[EAM (force field)] Zr7TaCo2Ni2 (space group #35): polycrystalline shear modulus in the Voigt-Reuss-Hill approximation = 42.52 GPa, aggregate Young's modulus Y (VRH) = 115.4 GPa, maximum zone-centre vibrational frequency of the computational cell = 279.4 cm^-1, energy of mixing ΔE_mix (reference states: Ta4CoNi and Zr4CoNi, both in space group Cmme) = -31.71 meV per atom, Voigt-Reuss-Hill Poisson ratio ν_VRH = 0.357, polycrystalline longitudinal elastic wave velocity vl = 4.812 km/s
[HSE06 hybrid DFT] Hf2AlGe4 (space group P-4m2), Zn substituting for Al, 25% Zn: electronic DOS in a window of about ±0.4 eV centered on the Fermi energy = 0.245 states/eV per atom
[rev-vdW-DF2] Li3As(0001) surface (space group #194), film thickness 3.9 Å (remark: doubtful: it includes the strain energy of another functional's geometry): specific surface energy = 0.6 J/m^2
[HISS] CuGeF6 (space group #2) (remark: doubtful): calculated widest gap in the density of states around EF = 6.037 eV
[r2SCAN meta-GGA] BaHf2O5 (space group #12), O-site S (site 5 of 8), 1 out of 30: a = 18.29 Å, unit cell dimension b = 4.103 Å, lattice parameter c = 9.918 Å, mean distance between the dopant and the closest atom = 2.378 Å, change in average atomic volume = 1.503 %
[r2SCAN meta-GGA] LaYRu2Zn (space group Cm), Hf substituting for Y, 1 in 6: substitution energy E_sub = 0.2 eV
[DFT (PBEsol)] Ti2WSi2(101) surface (space group #127), film thickness 10.6 Å: calculated energy band gap = 0.0 eV
[optB88-vdW] B2 VRu (space group #221), vanadium-site Cu, 25% Cu-doped: electronic DOS in a window of about ±0.4 eV centered on the Fermi energy = 1.044 states/eV per atom
[PET-MAD-S 1.6 (machine-learned potential)] BeHg4Te5 (space group Cm): ΔEf = -0.2 eV per atom
[rev-vdW-DF2] Zr3Au3Cu2 (space group #189), Zr-site Nb, 1 out of 9: electronic DOS in a window of about ±0.4 eV centered on the Fermi energy = 0.862 states/eV per atom
[MVS] Sc2InS (space group #166): electronic DOS in a window of about ±0.2 eV centered on the Fermi energy = 0.461 states/eV per atom, mean Fermi velocity ⟨vF⟩ = 4.541 10⁵ m/s
[r2SCAN+D3(BJ)] Ag5Sn (space group Cmmm): electronic DOS in a window of about ±0.2 eV centered on the Fermi energy = 0.276 states/eV per atom
[r2SCAN+rVV10] LaZnNiGe2 (space group #119), Zn-site Mg, 1 out of 5: substitution energy E_sub = 0.1 eV
[DFT-LDA] Sn2ZrF8 (space group #12): calculated lowest direct bandgap = 3.829 eV
[DFT-LDA] ordered Sc0.625Ga0.375N (space group #10), Ga-site Sn (site 2 of 2), 1 out of 6: calculated widest gap in the density of states around EF = 1.011 eV, calculated energy separation between the highest filled and lowest empty states = 0.000 eV
[r2SCAN+D3(BJ)] Cu2O3(010) surface (space group #43), film thickness 11.9 Å: E_vac − E_CBM = 6.8 eV
[PET-OMat-S (machine-learned potential)] Pd8Zn2As (space group Immm): lowest zone-centre optic mode frequency (negative when imaginary) = 15.24 cm^-1
[r2SCAN meta-GGA] Sc4Ni8Pt8ZnAu3 (space group #42): ΔEf = -0.6 eV per atom
[HSE06 hybrid DFT] VPt4(101) surface (space group #87), film thickness 9.8 Å (remark: doubtful: it includes the strain energy of another functional's geometry): specific surface energy = 2.4 J/m^2
[r2SCAN meta-GGA] Ni4Ga3Ge (space group #146), neutral Ga on the Ni site (next to 6 Ga, 1 Ge and 6 Ni), 32-atom supercell: average outward displacement of the defect's nearest neighbors = 0.039 Å, maximum atomic displacement in the host lattice = 0.167 Å
[DFT-LDA] Co3Si (space group #194), Co-site In, 1 out of 18 (remark: doubtful: it includes the strain energy of another functional's geometry): substitution energy E_sub = 2.2 eV
[HSE06 hybrid DFT] ordered InAs0.5Sb0.5 (space group #1): calculated energy separation between the highest filled and lowest empty states = 0.113 eV
[DFT-LDA] ordered Ga0.25Al0.75N (space group #115), neutral N-site vacancy (next to 2 Al and 2 Ga), 32-atom supercell (remark: doubtful): net spin magnetization integrated over the cell = 0.000 Bohr magnetons, maximum local spin moment = 0.000 Bohr magnetons
[MACE-MPA-0 (machine-learned potential)] FeSi-type PtAl, Pt-site Nb, 1 out of 16: substitution energy E_sub = 2.5 eV
[OFR2] wurtzite MgSe, Mg-site Ag, 1 out of 24: net spin magnetization integrated over the cell = 1 Bohr magnetons, maximum local spin moment = 0.226 Bohr magnetons
[r2SCAN meta-GGA] TaNbCrRu(110) surface (space group #99), film thickness 10.9 Å (remark: doubtful: the cells may be in different spin or electronic states, so their differences needn't come from the stated change): work function φ = 4.6 eV
[HSE06 hybrid DFT] ScSb (space group #194), neutral Ar interstitial, 32-atom simulation cell, Sb-rich chemical potentials (remark: doubtful: it includes the strain energy of another functional's geometry): defect formation enthalpy ΔHf = 6.9 eV
[HSE06 hybrid DFT] 4H-Ag (space group #194), substitutional Bi atom (site 1 of 2), 1 out of 48 (remark: doubtful: it includes the strain energy of another functional's geometry): substitution energy E_sub = 0.2 eV
[DFT-LDA] Hg7STe6 (space group #119), neutral Hg-site vacancy (site 1 of 4), 28-atom supercell (remark: doubtful): net spin magnetization integrated over the cell = 0.000 Bohr magnetons
[r2SCAN meta-GGA] HfTi5CuTe2 (space group Amm2): electronic DOS in a window of about ±0.4 eV centered on the Fermi energy = 0.723 states/eV per atom, energy of mixing ΔE_mix (reference states: Hf6CuTe2 and Ti6CuTe2, both in space group P-62m) = 22.62 meV per atom
[HSE06 hybrid DFT] AuCrTe2(11-20) surface (space group #166), film thickness 7.9 Å (remark: doubtful): calculated energy band gap = 0.3 eV
[r2SCAN+SOC] Sr8MgIn2 (space group #71), In-site Sn, 1 out of 6 (remark: doubtful: it includes the strain energy of another functional's geometry): substitution energy E_sub = -0.6 eV